{"formula": "YSc2In3N6", "sg": "Cm", "xc": "PET-OMat-S+D3(BJ) (machine-learned potential)", "bulk modulus [GPa]": 178}
{"formula": "In4Sb3As", "sg": "P-43m, #215", "xc": "PET-MAD-S 1.6 (machine-learned potential)", "bulk modulus [GPa]": 46}
{"formula": "YScInN3", "sg": "Pmmm, #47", "xc": "PET-MAD-S 1.6+D3(BJ) (machine-learned potential)", "bulk modulus [GPa]": 184}
{"formula": "BaPbSn2O6", "sg": "P4/mmm", "xc": "LDA", "bulk modulus [GPa]": 171}
{"formula": "palladium", "observed": "bulk modulus = 190.9 GPa (fcc)", "xc": "GGA-PBE", "bulk modulus [GPa]": 169}
{"formula": "RuCo3PtSi10", "sg": "Imm2, #44", "xc": "MACE-MPA-0 (machine-learned potential)", "bulk modulus [GPa]": 165}
{"formula": "NbTaC2", "sg": "P4/mmm, #123", "xc": "AM05", "bulk modulus [GPa]": 338}
{"formula": "Au5Hg", "sg": "P3m1, #156", "xc": "PET-OMAD-S (machine-learned potential)", "bulk modulus [GPa]": 141}
{"formula": "InGa5P6", "sg": "Cm", "xc": "PET-OMat-S+D3(BJ) (machine-learned potential)", "bulk modulus [GPa]": 78}
{"formula": "Ag2BC2", "sg": "I4/mmm, #139", "xc": "SevenNet-l3i5 (machine-learned potential)", "bulk modulus [GPa]": 101}
{"formula": "SnGe11", "sg": "P3m1, #156", "xc": "r²SCAN", "bulk modulus [GPa]": 66}
{"formula": "Rb4PtPdF12", "sg": "R-3m, #166", "xc": "PET-MAD-S 1.6 (machine-learned potential)", "bulk modulus [GPa]": 21}